Computed values

1. Fe₂Sr₂OSe₂F₂ in I4/mmm, pressurized to 4 GPa: DFT (PBEsol) atomic volume 15.5 Å³/atom